First-principles data

Crystal	Space group	Case	Functional	Remark	Result
PbIn4P4Se	R3m	-	DFT (r2SCAN)	without LO-TO splitting	highest phonon wavenumber at q = 0 (without LO–TO splitting) 311 cm⁻¹
NbMo3Ru4	P-6m2	-	WC	-	density of states N(E) averaged over approximately EF ± 0.2 eV 0.973 states/eV per atom
BeC2	P42/mnm	-	DFT (LDA)	-	average volume per atom 9.0 Å³ per atom
Cu2Hg2In2TeS5	P1	-	PET-OMAD-S (machine-learned potential)	-	average volume per atom 23.6 Å³ per atom
NaScS2	R3m	-	M11-L	-	calculated band gap 2.09 eV
PdPtTe2	C2/m	-	PET-MAD-S 1.6 (machine-learned potential)	-	average volume per atom 22.0 Å³ per atom
Ga4Br3Cl	Cm	-	PET-MAD-S 1.6+D3(BJ) (machine-learned potential)	doubtful: it relaxed to a cell whose proportions differ from the given one's by over 8%	average volume per atom 28.2 Å³ per atom
K4BeBi2	R-3m	-	r2SCAN+SOC	-	average volume per atom 42.4 Å³ per atom
VAl5	P6322	-	hybrid DFT (HSE06)	-	calculated band gap 0.00 eV
SrCuCl4	I4/mcm	-	revTPSS	not the ground state	magnetic moment 0.17 Bohr magnetons per atom
YHfNO2	I212121	-	MACE-MPA-0 (machine-learned potential)	-	formation enthalpy -2.92 eV atom⁻¹
TiSiC2	P63mc	-	DFT (LDA)	-	average volume per atom 11.3 Å³ per atom
ScAsSe3	P21/m	-	DFT (PBEsol)	-	transverse elastic wave velocity in the polycrystal 2.071 km/s; elastic-constant Debye temperature TD 238.3 K
Cu2SiSTeSe	P21	-	PET-MAD-S 1.6 (machine-learned potential)	-	compression modulus 67 GPa
GaAl4N5	I4/m	-	hybrid DFT (HSE06)	-	calculated minimum direct band gap 5.242 eV
Ta2ZrWC2	P3m1	lattice parameters set to Ta2NbWC2 values	DFT (r2SCAN)	-	bulk resistivity × MFP, c direction 72.84 10⁻¹⁶ Ω m²